- substitutional S at the Σ5(210)[001] symmetric tilt grain boundary in fcc Cu, one S atom per 0.14 nm² of boundary, pulled along its normal at 0 K with the lateral lattice held, 30-site bicrystal 3.6 Å across at its narrowest with boundaries 12 Å apart, strain counted from the clean bicrystal's length, tension positive: r2SCAN normal stress at 18% elongation 10.0 GPa, normal stress at 21% elongation 12.7 GPa, normal stress at 22.5% elongation 13.6 GPa
- rutile germanium oxide in P4$_2$/mnm, interstitial cobalt (Co$_\text{i}$) diffusion, path: the lowest for long-range travel along one line, charge +3: HSE06 (remark: a change of spin could lower the barrier; a rival form or path lies close; not checked against measurements) lowest principal value of the elastic dipole difference, saddle point minus orientation-averaged ground state (positive = expansive) -22.7 eV, second-largest eigenvalue of the migration dipole tensor P$_{sad}$ − ⟨P$_{gs}$⟩, ground state averaged over its orientations, positive sign for dilation 5.7 eV, largest eigenvalue of ΔP$_{ij}$ = P$_{ij}$(saddle) − ⟨P$_{ij}$(ground state)⟩ averaged over orientations (positive for lattice expansion) 34.6 eV
- ferroelectric orthorhombic hafnium dioxide, complex of a magnesium substitutional on hafnium and a tantalum substitutional on hafnium, charge 0, spin 1/2, about C1 symmetry, nucleus: Ta with 7 O at 1.86 to 2.22 Å, part of the defect, 3.49 Å from the atom with the most spin: HSE06 (remark: transition-metal guests' couplings missed their lab check; this charge is never the stable one; the PAW potential made test molecules' isotropic parts too large; the electron may be partly the host's own; the isotropic part lacks core polarization; in a test radical the isotropic part was over 25% off the all-electron value) ¹⁸¹Ta isotropic hyperfine constant a -0.73 MHz
- otherwise clean Si0.5Ge0.5(001)-2×1, strained to the lattice of Si (−2.0%), reaction SnH2* → SnH* + H* (decomposition of an adsorbed fragment; the group's H moves to a surface Ge atom that is bonded to its site) bridging neighbouring atoms of two dimers in one row (Si and Si), 2.36 nm² cell: transition-state theory on HSE06-D3(BJ)//r²SCAN+rVV10 (remark: r2SCAN+rVV10 missed its lab check on barriers; a state with two lone dangling bonds may have a lower, spin-polarized form; one random arrangement of the alloy) decadic logarithm of the kinetic constant for passing over the barrier, k in s⁻¹, at 400 °C 8.2, decadic logarithm of the kinetic constant for passing over the barrier, k in s⁻¹, at 600 °C 9.2, decadic logarithm of the kinetic constant for passing over the barrier, k in s⁻¹, at 800 °C 9.9, decadic logarithm of the kinetic constant for passing over the barrier, k in s⁻¹, at 1000 °C 10.3
- corundum (aluminium oxide), tantalum substitutional on aluminum, net spin 1 μB at charge +1 and 2 μB at charge 0: HISS total mass-weighted distortion ΔQ (+1/0) 1.20 amu^½ Å, maximum ionic displacement between the +1 and 0 charge states 0.11 Å
- INT2 for Si–O cleavage by H$_3$PO$_4$ in the SiO$_2$ cluster model Si(OH)$_2$F-OSiH$_3$ in aqueous solution, no further explicit waters, etchant at 1 mol/L, associative path; at this point: adduct: B3LYP-D4/C-PCM Si–O distance to the leaving group 2.044 Å
- monoclinic zirconium oxide in P2$_1$/c, yttrium substitutional on zirconium, net spin 1 μB at charge 0 and 0 μB at charge -1: HSE06 (remark: the same atoms are lower as another defect; such barriers missed their lab check, and real ones can be far lower) classical barrier to electron trapping by the defect in charge state 0, from configuration-coordinate curves 2.50 eV
- near-interfacial V_O defect containing 2 added H atoms, a-ZrO$_2$ on a-Al$_2$O$_3$, 0.1 Å into the amorphous Al2O3 from interface 1: HSE06 (remark: one site in one model; a metastable level; the passivant doesn't stay bonded at the defect; the defect moves or rebonds away from this site; a nearby site is lower; a lower state of another sort isn't counted; its depth differs with its charge; this method missed its lab check) (+3/+2) charge transition level above the VBM of amorphous ZrO$_2$ 2.82 eV
- Ta$_4$N$_5$ in I4/m, vanadium substitutional on tantalum: optB86b-vdW on r²SCAN geometries (remark: not checked against measurements) solution energy of V relative to bulk V and bulk Ta 0.32 eV
- boron nitride (BN), B recoil, hexagonal BN structure, bonded to 3 N, 192-atom cell at 0 K, at r2SCAN+rVV10's lattice, kicked about 3° off [0001], 88° from pointing at a bonded neighbour, on a line that passes 0.2 Å from the N atom 3.2 Å ahead: r²SCAN molecular dynamics (remark: not checked against measurements) stored defect energy after relaxation (39.1 eV PKA) 9.33 eV, stored defect energy after relaxation (42.8 eV PKA) 9.33 eV
- Pd_2 supported on non-terminated Si(100) with a p(2×2) buckled-dimer structure, lowest form found, unreacted with the surface: rev-vdW-DF2 (remark: the same calculation in r2SCAN+rVV10 missed its lab check; an atom lies within the surface; the intact adatom is only metastable) energy per atom to break the cluster up completely into isolated adatoms on the surface 0.04 eV, detachment energy of one atom to an isolated adatom 0.08 eV
- CuCl(110) surface, reaction Cu(NH3)* + Cl* → Cu vacancy + CuCl(NH3)(g) at a top Cu atom (originally bonded to 3 Cl), 1.60 nm² cell: rev-vdW-DF2//r²SCAN+rVV10 (remark: not checked against measurements; the whole slab distorted, so it may not be the real surface) energy to desorb the etch product 1.54 eV